First-principles data

IrPt8 (I4/mmm) / DFT-PBEsol / softest optical mode frequency at q = 0 (negative if unstable) 102.9 cm⁻¹
In₆GaN₆Sb (R3m) / PET-OMAD-S (machine-learned potential) / softest optical mode frequency at q = 0 (negative if unstable) 14.28 cm⁻¹
Nb₆CuP₂ (P6̄2m) / DFT-PBEsol / softest optical mode frequency at q = 0 (negative if unstable) -70.68 cm⁻¹
Ni₂Cu₂Sn₃ (Amm2) / DFT-PBEsol / softest optical mode frequency at q = 0 (negative if unstable) 58.92 cm⁻¹
K₂GeI₆ (I4/m) / SevenNet-l3i5 (machine-learned potential) / softest optical mode frequency at q = 0 (negative if unstable) 15.69 cm⁻¹
Ti2NiLi5 (I4/mmm) / hybrid DFT (HSE06) / softest optical mode frequency at q = 0 (negative if unstable) 68.07 cm⁻¹
NiVGe (I4/mmm) / SevenNet-l3i5 (machine-learned potential) / softest optical mode frequency at q = 0 (negative if unstable) 65.96 cm⁻¹
C₁₈H₁₀Cl₂ (P1̄), P = 4 GPa / HSE06+D3(BJ) / softest optical mode frequency at q = 0 (negative if unstable) 32.57 cm⁻¹
carbon diselenide (P4₂/mnm), P = 4.5 GPa / rVV10 / softest optical mode frequency at q = 0 (negative if unstable) 56.04 cm⁻¹
CdI2-type hafnium disulfide / r²SCAN+D3(BJ) / softest optical mode frequency at q = 0 (negative if unstable) 158.9 cm⁻¹
Sc2Rh6B (Fm-3m) / PET-MAD-S 1.6 (machine-learned potential) / softest optical mode frequency at q = 0 (negative if unstable) 105.4 cm⁻¹
Ti₂W₂Cu₃ (P3m1) / PET-MAD-S 1.6 (machine-learned potential) / softest optical mode frequency at q = 0 (negative if unstable) 105.9 cm⁻¹